First-principles data

* diamond-cubic Ge (space group Fd3̄m), gallium-nitrogen pair (Ga_Ge–N_Ge), most stable geometry for each charge state: hybrid DFT (HSE06) Ω_rel at q = 0 -26.7 Å^3, slope of the defect formation energy versus biaxial strain in the (001) plane (tensile positive) for charge state 0 157 meV/%, strain sensitivity of the defect formation energy under [110] uniaxial tensile stress, signed minimum over orientations (q = 0) 75 meV/%, rate of change of the formation energy with uniaxial-stress tensile strain along [110], q = 0, highest value over orientations 78 meV/%
* ordered Hf₀.₅Zr₀.₅O₂ (space group Pc), scandium-hydrogen pair (Sc_Hf–Hᵢ), chemically ordered alloy, most stable configuration at every charge state: DD-r2SCAN (remark: not checked against measurements) Ω_rel at q = 0 1.6 Å^3, slope of the defect formation energy versus biaxial strain in the (001) plane (tensile positive) for charge state 0 -14 meV/%, ∂E_form/∂ε for [100] uniaxial loading with free lateral relaxation, tensile strain positive, charge 0 -5 meV/%
* SiC (space group F4̄3m), O on Si's site at the intrinsic stacking fault on (111), charge state 0: r2SCAN (VASP) defect relaxation volume away from the fault, in the bulk-like region 0.0 Å^3
* zinc-blende AlAs, beryllium-hydrogen pair (Be_Al–Hᵢ), most stable geometry for each charge state: hybrid DFT (HSE06) (remark: not checked against measurements) Ω_rel at q = 0 -0.8 Å^3, slope of the defect formation energy versus biaxial strain in the (001) plane (tensile positive) for charge state 0 4 meV/%, strain sensitivity of the defect formation energy under [110] uniaxial tensile stress, signed minimum over orientations (q = 0) -11 meV/%, rate of change of the formation energy with uniaxial-stress tensile strain along [110], q = 0, highest value over orientations 15 meV/%
* rhombohedral LaAlO₃, bromine interstitial defect (Brᵢ), in the most stable geometry along its diffusion pathway: DFT (r2SCAN) (remark: rough, as the host's stress is far from linear; a rival form or path lies close; not checked against measurements) relaxation volume (charge state -1, electron reservoir at the VBM) 34.4 Å^3, relaxation volume ΔV_rel of the -1 charge state, Fermi energy at the conduction band edge 35.4 Å^3
* monoclinic ZrO₂, lanthanum-niobium pair (La_Zr–Nb_Zr), most stable geometry for each charge state: DFT (r2SCAN) (remark: not checked against measurements) Ω_rel at q = 0 9.5 Å^3, slope of the defect formation energy versus biaxial strain in the (001) plane (tensile positive) for charge state 0 -153 meV/%, ∂E_form/∂ε for [100] uniaxial loading with free lateral relaxation, tensile strain positive, charge 0 -46 meV/%
* wurtzite BeO (space group P63mc), interstitial Ga, in the lowest form on its migration path: DFT (r2SCAN) (remark: not checked against measurements) relaxation volume (charge state +3, electron reservoir at the VBM) 16.9 Å^3, relaxation volume ΔV_rel of the +3 charge state, Fermi energy at the conduction band edge 40.7 Å^3
* Ni₂Al₃ (space group P3̄m1), argon interstitial defect (Arᵢ), lowest-energy configuration, first shell of Ar: 4 Al + 1 Ni, host Al/Ni no longer on lattice sites: DFT (r2SCAN) (remark: rough, from a coarse k-mesh) relaxation volume 19.6 Å^3
* zinc-blende CdTe, substitutional copper impurity at the cadmium site (Cu_Cd), most stable geometry for each charge state: DFT (r2SCAN) (remark: not checked against measurements) relaxation volume (charge state -1, electron reservoir at the VBM) -24.9 Å^3, relaxation volume ΔV_rel of the -1 charge state, Fermi energy at the conduction band edge -37.6 Å^3, strain derivative of the defect formation energy, dE_f/dε, for biaxial tension in the (001) plane, q = -1, EF at the VBM 41 meV/%, first derivative of the defect formation energy with respect to tensile strain, [110] uniaxial stress, q = -1, Fermi level pinned at the top of the valence band 21 meV/%
* Pd₂Si (space group P6̄2m), helium interstitial defect (Heᵢ), preferred site, He with 9 Pd and 2 Si as neighbors, host Si displaced from regular lattice positions: DFT (r2SCAN) (remark: rough, from a coarse k-mesh) relaxation volume 12.7 Å^3
* monoclinic Ga₂O₃, beryllium-zinc pair (Be_Ga–Zn_Ga), most stable geometry for each charge state: hybrid DFT (HSE06) (remark: not checked against measurements) relaxation volume (charge state -1, electron reservoir at the VBM) -3.1 Å^3, relaxation volume ΔV_rel of the -1 charge state, Fermi energy at the conduction band edge -10.5 Å^3
* HfC (space group Fm3̄m), migration of the chlorine interstitial, kick-out configuration with Cl in place of C at the energy minimum, taken at the highest saddle for 3D migration, with 4 C and 3 Hf around Cl: DFT (r2SCAN) (remark: rough, from a coarse k-mesh) relaxation volume 22.2 Å^3
* 2H-AlN, hafnium-zinc pair (Hf_Al–Zn_Al), most stable geometry for each charge state: hybrid DFT (HSE06) (remark: not checked against measurements) Ω_rel at q = 0 11.5 Å^3, slope of the defect formation energy versus biaxial strain in the (001) plane (tensile positive) for charge state 0 -281 meV/%, strain sensitivity of the defect formation energy under [100] uniaxial tensile stress, signed minimum over orientations (q = 0) -101 meV/%, rate of change of the formation energy with uniaxial-stress tensile strain along [100], q = 0, highest value over orientations -97 meV/%
* baddeleyite-type HfO₂, lutetium-tin pair (Lu_Hf–Sn_Hf), most stable geometry for each charge state: DFT (r2SCAN) (remark: not checked against measurements) Ω_rel at q = 0 6.6 Å^3
* cubic Y2O3 (space group Ia-3), Al on Y's site next to Si on Y's site, in its lowest form at each charge: hybrid DFT (HSE06) (remark: not checked against measurements) relaxation volume (charge state +1, electron reservoir at the VBM) -25.2 Å^3, relaxation volume ΔV_rel of the +1 charge state, Fermi energy at the conduction band edge -20.6 Å^3, biaxial strain coefficient of the defect formation energy ((001) plane, tensile positive), lowest value over all orientations, charge state +1, Fermi energy at the valence-band edge 183 meV/%, largest (most positive) strain derivative of the formation energy among defect orientations, (001) biaxial tension, charge state +1, Fermi level at the valence band maximum 347 meV/%, rate of change of the formation energy with uniaxial-stress tensile strain along [110], q = +1, Fermi energy at the valence band edge, lowest value over orientations 23 meV/%, upper limit over orientations of the formation energy vs. tensile strain slope, uniaxial stress along [110], charge +1, Fermi energy at the valence band edge 187 meV/%
* wurtzite GaN, boron-indium pair (B_Ga–In_Ga), most stable geometry for each charge state: DD-r2SCAN (remark: not checked against measurements) Ω_rel at q = 0 -5.9 Å^3, slope of the defect formation energy versus biaxial strain in the (001) plane (tensile positive) for charge state 0 110 meV/%, strain sensitivity of the defect formation energy under [100] uniaxial tensile stress, signed minimum over orientations (q = 0) 26 meV/%, rate of change of the formation energy with uniaxial-stress tensile strain along [100], q = 0, highest value over orientations 44 meV/%
* zinc-blende GaP (space group F4̄3m), magnesium-oxygen pair (Mg_Ga–O_P), most stable geometry for each charge state: hybrid DFT (HSE06) (remark: not checked against measurements) relaxation volume (charge state -1, electron reservoir at the VBM) -7.8 Å^3, relaxation volume ΔV_rel of the -1 charge state, Fermi energy at the conduction band edge -4.6 Å^3, biaxial strain coefficient of the defect formation energy ((001) plane, tensile positive), lowest value over all orientations, charge state -1, Fermi energy at the valence-band edge 25 meV/%, largest (most positive) strain derivative of the formation energy among defect orientations, (001) biaxial tension, charge state -1, Fermi level at the valence band maximum 96 meV/%, rate of change of the formation energy with uniaxial-stress tensile strain along [110], q = -1, Fermi energy at the valence band edge, lowest value over orientations -25 meV/%, upper limit over orientations of the formation energy vs. tensile strain slope, uniaxial stress along [110], charge -1, Fermi energy at the valence band edge 75 meV/%
* MgO (space group Fm-3m), interstitial Fe, in the lowest form on its migration path: hybrid DFT (HSE06) (remark: a rival form or path lies close; not checked against measurements) relaxation volume (charge state +2, electron reservoir at the VBM) 25.3 Å^3, relaxation volume ΔV_rel of the +2 charge state, Fermi energy at the conduction band edge 45.9 Å^3
* c-BN, beryllium-sulfur pair (Be_B–S_N), most stable geometry for each charge state: DD-r2SCAN (remark: not checked against measurements) Ω_rel at q = 0 11.2 Å^3, slope of the defect formation energy versus biaxial strain in the (001) plane (tensile positive) for charge state 0 -451 meV/%, strain sensitivity of the defect formation energy under [110] uniaxial tensile stress, signed minimum over orientations (q = 0) -243 meV/%, rate of change of the formation energy with uniaxial-stress tensile strain along [110], q = 0, highest value over orientations -212 meV/%
* rutile SnO₂ (space group P4₂/mnm), substitutional iron impurity at the tin site (Fe_Sn), most stable geometry for each charge state: DFT (r2SCAN) (remark: not checked against measurements) relaxation volume (charge state -1, electron reservoir at the VBM) -2.1 Å^3, relaxation volume ΔV_rel of the -1 charge state, Fermi energy at the conduction band edge -10.6 Å^3
* CaF2 (space group Fm-3m), Ni on Ca's site next to a vacancy of Ca, in the lowest form on its migration path: DFT (r2SCAN) (remark: a rival form or path lies close; an unsure charge correction; not checked against measurements) relaxation volume (charge state -2, electron reservoir at the VBM) 9.5 Å^3, relaxation volume ΔV_rel of the -2 charge state, Fermi energy at the conduction band edge -12.0 Å^3
* CoSi (space group P213), interstitial S, another low site, S next to 3 Co and 2 Si, host Co displaced off the lattice sites, 0.85 Å from the nearest ideal Co site: DFT (r2SCAN) (remark: rough, from a coarse k-mesh) relaxation volume 23.3 Å^3
* c-In₂O₃, molybdenum-zinc pair (Mo_In–Zn_In), most stable geometry for each charge state: DD-r2SCAN (remark: not checked against measurements) relaxation volume (charge state +1, electron reservoir at the VBM) -6.0 Å^3, relaxation volume ΔV_rel of the +1 charge state, Fermi energy at the conduction band edge -0.3 Å^3
* θ-Al2O3 (space group C2/m), interstitial Cr, in the lowest form on its migration path: DFT (r2SCAN) (remark: a rival form or path lies close; not checked against measurements) Ω_rel at q = 0 17.1 Å^3
* wurtzite ZnO (space group P6₃mc), lithium-sodium pair (Li_Zn–Na_Zn), most stable geometry for each charge state: HSEsol (remark: the pair may not be bound; not checked against measurements) relaxation volume (charge state -2, electron reservoir at the VBM) 1.9 Å^3, relaxation volume ΔV_rel of the -2 charge state, Fermi energy at the conduction band edge -2.8 Å^3, strain derivative of the defect formation energy, dE_f/dε, for biaxial tension in the (001) plane, q = -2, EF at the VBM -23 meV/%, first derivative of the defect formation energy with respect to tensile strain, [100] uniaxial stress, q = -2, Fermi level pinned at the top of the valence band -6 meV/%
* hexagonal GeO₂, nickel interstitial defect (Niᵢ), in the most stable geometry along its diffusion pathway: DFT (r2SCAN) (remark: a rival form or path lies close; not checked against measurements) relaxation volume (charge state +2, electron reservoir at the VBM) 4.8 Å^3, relaxation volume ΔV_rel of the +2 charge state, Fermi energy at the conduction band edge 18.2 Å^3
* hexagonal La₂O₃, tantalum interstitial defect (Taᵢ), in the most stable geometry along its diffusion pathway: hybrid DFT (HSE06) (remark: a rival form or path lies close; not checked against measurements) relaxation volume (charge state +2, electron reservoir at the VBM) 17.2 Å^3, relaxation volume ΔV_rel of the +2 charge state, Fermi energy at the conduction band edge 18.9 Å^3
* RuSi (space group Pm3̄m), bromine interstitial defect (Brᵢ), ground-state configuration, 2 Si and 4 Ru around Br, matrix Si forced out of lattice positions: DFT (r2SCAN) (remark: rough, from a coarse k-mesh) relaxation volume 34.4 Å^3
* α-quartz SiO₂, magnesium-magnesium pair (Mg_Si–Mg_Si), most stable geometry for each charge state: DD-r2SCAN (remark: depends on the cell's size; not checked against measurements) Ω_rel at q = 0 21.3 Å^3, slope of the defect formation energy versus biaxial strain in the (001) plane (tensile positive) for charge state 0 -79 meV/%, strain sensitivity of the defect formation energy under [100] uniaxial tensile stress, signed minimum over orientations (q = 0) -85 meV/%, rate of change of the formation energy with uniaxial-stress tensile strain along [100], q = 0, highest value over orientations 46 meV/%
* zinc-blende GaAs, beryllium interstitial defect (Beᵢ), in the most stable geometry along its diffusion pathway: DFT (r2SCAN) (remark: this method missed its lab check) relaxation volume (charge state +2, electron reservoir at the VBM) 11.4 Å^3, relaxation volume ΔV_rel of the +2 charge state, Fermi energy at the conduction band edge 46.9 Å^3
* zinc-blende ZnS (space group F-43m), interstitial Br, in the lowest form on its migration path: hybrid DFT (HSE06) (remark: not checked against measurements) relaxation volume (charge state +1, electron reservoir at the VBM) 35.0 Å^3, relaxation volume ΔV_rel of the +1 charge state, Fermi energy at the conduction band edge 45.2 Å^3
* NbN (space group P-6m2), Cl trapped at a vacancy of N, Cl next to 6 Nb and 8 N: DFT (r2SCAN) (remark: rough, from a coarse k-mesh) relaxation volume 9.8 Å^3